{"compound": "Hf2AgTeO8", "space_group": "Cmmm, no. 65", "method": "r²SCAN and HSE06", "highest polar longitudinal frequency [cm-1]": 810}